Simulation summary

cubic indium sesquioxide, pair made of an O interstitial and a Si substitutional on In, net charge 0, electron spin 1/2, host In site with 6 bonds to O averaging 2.19 Å, symmetry close to C1 / HSE06 (remark: this charge is never the stable one) / net spin on all the In atoms -0.02 electrons / net spin on all the O atoms 1.01 electrons / net spin on all the Si atoms 0.01 electrons
diamond cubic Si in Fd-3m, In on Si's site next to interstitial O, charge 0, spin 1/2, about Cs symmetry / PBEsol on HSE06 geometries / net spin on all the In atoms 0.10 electrons / net spin on all the O atoms 0.03 electrons / net spin on all the Si atoms 0.87 electrons